{"compound": "sodium chloride (NaCl)", "space_group": "Fm-3m", "system": "in shear on (110) along [1-10], other stresses relaxed", "method": "RPBE", "remark": "past the first instability in r2SCAN", "shear component of the Cauchy stress at an imposed shear strain of 20.1% [GPa]": 1.49, "shear component of the Cauchy stress at an imposed shear strain of 21% [GPa]": 1.49, "shear component of the Cauchy stress at an imposed shear strain of 24.5% [GPa]": 1.46, "shear component of the Cauchy stress at an imposed shear strain of 28% [GPa]": 1.38}
{"compound": "bare m-ZrO2(001) surface", "system": "ordered monolayer of the carboxylic acid C7H6O2 (R-COOH → RCOO* + H*, R = phenyl, H* on a surface anion), 2.48 molecules per nm², 2 per cell", "method": "rev-vdW-DF2", "remark": "this kind of calculation missed its lab check; such tilts were far too large; includes a rearrangement of the surface", "average cant angle of the tails, measured from the surface normal [deg]": 28.5}
{"compound": "perovskite phase of KNbO3", "system": "(111) film at +2% biaxial strain, space group Cm, pseudocubic axes a ≤ b ≤ c, single domain at 0 K and fixed strain", "method": "DFT-LDA", "remark": "the same calculation in r2SCAN+rVV10 missed its lab check; the cell is polar, so this may be a frozen ferroelectric's response", "isotropic average of the static dielectric tensor": 48.3, "static dielectric constant perpendicular to the film": 47.0, "εa(0)": 43.0, "zero-frequency dielectric constant for E ∥ b": 50.9, "c-axis static dielectric constant": 50.9}
{"compound": "rearranged form of amorphous SiO2 with F", "system": "one impact of a neutral 50 eV Ar atom, incident at 30° from the normal, on a line that passes 1.24 Å from O 2.6 Å below the top and 1.90 Å from Si 4.0 Å below the top, slab at 0 K, depths below the host's highest atom, negative above it", "method": "r2SCAN molecular dynamics", "remark": "one trajectory, not a mean; a learned potential made the glass", "potential energy change at 0.8 fs [eV]": -0.02, "potential energy change at 5 fs [eV]": 0.03, "potential energy change at 9.2 fs [eV]": 0.23, "potential energy change at 13.4 fs [eV]": 0.60, "potential energy change at 17.6 fs [eV]": 0.96, "potential energy change at 21.9 fs [eV]": 1.83}